Calculated properties

Within PET-MAD-S 1.6 (machine-learned potential), orthorhombic In$_{3}$GaN$_{2}$As$_{2}$ (space group Pmm2, #25) is found to have a bulk elastic modulus of 90 GPa.